DFT results

At the DFT (r2SCAN) level, Sc4ZnPt7 (space group C2) (far pair) (remark: doubtful) shows a pair association energy (negative favors association) of 0.248 eV.
According to r2SCAN+SOC, a neutral Au-on-Al antisite in ZrNiAuAl (space group P-6m2) (32-atom cell) has a density of states N(E) averaged over approximately E_F ± 0.4 eV of 0.453 states/eV per atom.
At the BEEF-vdW level, the (100) facet of CaMnRuSi₂ (space group I4̄m2) (7.9 Å thick layer) shows a net spin moment of 0.61 μ_B/atom.
At the DFT (PBEsol) level, a W dopant on a Ti site (W_Ti) (site 3 of 3) in Ti₅Pd (space group Cmmm) (with 2.22% tungsten) shows a density of states N(E) averaged over approximately E_F ± 0.4 eV of 1.405 states/eV per atom.
At the DFT (PBEsol) level, an As dopant on a Se site (As_Se) (site 4 of 4) in a sheet of ZrSn₂S₂Se₄ (substitution level 1/12) (remark: doubtful) shows a work function φ of 5.91 eV.
At the DFT (PBEsol) level, TaNbPt14 (space group P4/mmm) shows a density of states N(E) averaged over approximately E_F ± 0.4 eV of 0.886 states/eV per atom.
At the rev-vdW-DF2 level, a sheet of NbMoS4 (space group Cm) (2 layers) shows a density of states N(E) averaged over approximately E_F ± 0.2 eV of 0.560 states/eV per atom.
At the DFT (r2SCAN) level, K₂Sc₂Bi₂Se (space group I4/mmm) shows an a-axis lattice constant of 5.093 Å and a c of 17.96 Å.